Task: estimate the DFT (LDA) result for a TiCoSn(100) slab [Pnma] (12.4 Å thick film) (remark: doubtful: it includes the strain energy of another functional's geometry).
Answer: surface energy γ 1.87 J m⁻²

Q: What does HSEsol give for a Ge<sub>4</sub>S<sub>2</sub>SeTe(11-20) slab [R3m] (3.9 Å thick film) (remark: doubtful: it includes the strain energy of another functional's geometry)?
A: The surface energy γ is 0.21 J m⁻².

Q: What does PET-OMAD-S (machine-learned potential) give for a SrCu<sub>3</sub>Ge<sub>2</sub>(110) slab [C2/m] (7.8 Å thick film)?
A: The surface energy γ is 1.08 J m⁻².

Q: What does DFT-r2SCAN give for the (11-20) surface of CaZrP2 [R3m] (5.7 Å film)?
A: The surface energy γ is 1.34 J m⁻².

Q: What does DFT-PBEsol give for the (10-10) surface of Nb4V2C3 [P31m] (4.6 Å film)?
A: The surface energy γ is 3.26 J m⁻².

Q: What does DFT (LDA) give for an In<sub>2</sub>AlPAs<sub>2</sub>(100) slab [I-4m2] (4.2 Å thick film) (remark: doubtful: it includes the strain energy of another functional's geometry)?
A: The surface energy γ is 0.68 J m⁻².

Task: estimate the DFT-HSE06 result for a MnCo<sub>2</sub>Al(110) slab [Fm-3m] (9.9 Å thick film) (remark: doubtful: it includes the strain energy of another functional's geometry).
Answer: surface energy γ 1.69 J m⁻²

Task: estimate the r2SCAN+rVV10 result for the (001) surface of AuCuSeS3 [P21/m] (7.6 Å film).
Answer: surface energy γ 0.41 J m⁻²

Q: What does r2SCAN+SOC give for a Nb<sub>5</sub>Ge(010) slab [Cmmm] (6.8 Å thick film)?
A: The surface energy γ is 2.69 J m⁻².

Task: estimate the PET-MAD-S 1.6 (machine-learned potential) result for a Ta<sub>2</sub>W<sub>2</sub>C<sub>3</sub>Si(010) slab [C2/m] (7.7 Å thick film).
Answer: surface energy γ 2.54 J m⁻²

Q: What does BEEF-vdW give for the (11-20) surface of ZrNbCAs [P-3m1] (6.7 Å film) (remark: doubtful: it includes the strain energy of another functional's geometry)?
A: The surface energy γ is 2.21 J m⁻².

Q: What does DFT-HSE06 give for the (110) surface of MgRuIrSn [F-43m] (8.9 Å film) (remark: doubtful: it includes the strain energy of another functional's geometry)?
A: The surface energy γ is 1.95 J m⁻².

Q: What does DFT-r2SCAN give for the (110) surface of Hf4MoPd [P4/mmm] (9.4 Å film)?
A: The surface energy γ is 1.87 J m⁻².

Task: estimate the r2SCAN+rVV10 result for a LaCoC<sub>2</sub>(010) slab [Cc] (13.5 Å thick film).
Answer: surface energy γ 1.60 J m⁻²

Task: estimate the PET-OMAD-S (machine-learned potential) result for a Sc<sub>2</sub>Au<sub>3</sub>Ag(110) slab [P4mm] (9.9 Å thick film).
Answer: surface energy γ 1.15 J m⁻²

Task: estimate the DFT-r2SCAN result for a KGaSe<sub>2</sub>(001) slab [C2/c] (21.4 Å thick film).
Answer: surface energy γ 0.34 J m⁻²

Task: estimate the r2SCAN+rVV10 result for a W<sub>2</sub>MoN<sub>3</sub>(11-20) slab [P-6m2] (5.7 Å thick film) (remark: doubtful: it includes the strain energy of another functional's geometry).
Answer: surface energy γ 2.27 J m⁻²

Task: estimate the DFT-PBEsol result for a Ba<sub>2</sub>Sr<sub>7</sub>(10-10) slab [P-3m1] (11.6 Å thick film).
Answer: surface energy γ 0.45 J m⁻²

Task: estimate the DFT-r2SCAN result for a CsScGeBr<sub>6</sub>(11-20) slab [P312] (14.0 Å thick film).
Answer: surface energy γ 0.11 J m⁻²

Task: estimate the DFT-PBEsol result for a Zr<sub>5</sub>Te<sub>4</sub>(101) slab [I4/m] (14.3 Å thick film).
Answer: surface energy γ 1.37 J m⁻²

Q: What does MACE-MPA-0 (machine-learned potential) give for a Ba<sub>5</sub>Ag(110) slab [P4/mmm] (8.8 Å thick film)?
A: The surface energy γ is 0.28 J m⁻².

Task: estimate the DFT-PBEsol result for the (010) surface of Ru2AgCu3 [Amm2] (6.3 Å film).
Answer: surface energy γ 1.86 J m⁻²

Q: What does r2SCAN+SOC give for a Ba<sub>4</sub>CaAg(110) slab [P4/mmm] (5.8 Å thick film) (remark: doubtful: it includes the strain energy of another functional's geometry)?
A: The surface energy γ is 0.34 J m⁻².

Q: What does EAM (force field) give for the (101) surface of Ta4FePt [P4/mcc] (3.9 Å film)?
A: The surface energy γ is 2.20 J m⁻².

Task: estimate the DFT-PBEsol result for a TiZn<sub>3</sub>(0001) slab [P6<sub>3</sub>/mmc] (8.5 Å thick film).
Answer: surface energy γ 1.63 J m⁻²

Task: estimate the PET-OMAD-S (machine-learned potential) result for a LaAg<sub>2</sub>SnGe(100) slab [I4mm] (6.6 Å thick film).
Answer: surface energy γ 1.00 J m⁻²

Q: What does MACE-MPA-0 (machine-learned potential) give for the (001) surface of Sc2W2C3 [C2/m] (10.3 Å film)?
A: The surface energy γ is 2.00 J m⁻².

Q: What does AM05 give for a TiHf<sub>2</sub>NbC<sub>4</sub>(11-20) slab [R3m] (8.0 Å thick film) (remark: doubtful: it includes the strain energy of another functional's geometry)?
A: The surface energy γ is 3.69 J m⁻².

Q: What does PET-OMAD-S (machine-learned potential) give for a Mg<sub>2</sub>InBi(001) slab [Pmmn] (10.5 Å thick film)?
A: The surface energy γ is 0.39 J m⁻².

Task: estimate the DFT-HSE06 result for a V<sub>6</sub>W<sub>5</sub>Mo(001) slab [Immm] (12.9 Å thick film) (remark: doubtful: it includes the strain energy of another functional's geometry).
Answer: surface energy γ 3.29 J m⁻²

Task: estimate the r2SCAN+SOC result for a CsF<sub>2</sub>(001) slab [I4/mmm] (14.2 Å thick film).
Answer: surface energy γ 0.10 J m⁻²

Q: What does r2SCAN+SOC give for the (010) surface of ZrMoN2 [Pnma] (7.6 Å film) (remark: doubtful: it includes the strain energy of another functional's geometry)?
A: The surface energy γ is 2.40 J m⁻².